Calculated properties

HISS run on CuAu-I ordered In₀.₅Ga₀.₅As, Tc replacing Ga, spin magnetic moments of 1 and 0 μB in charge states +1 and 0, respectively (remark: this method missed its lab check) finished: (0/+) defect level above the top of the valence band = 0.29 eV, (0/+) defect level below the bottom of the conduction band = 0.65 eV